{"compound": "HfVO4", "space_group": "P21", "system": "+1% biaxial strain in the (010) plane", "method": "PET-OMat-S (machine-learned potential)", "ΔE vs. the undeformed cell [meV atom⁻¹]": 1.859, "⟨σ_∥⟩ (tension positive) [GPa]": 2.549}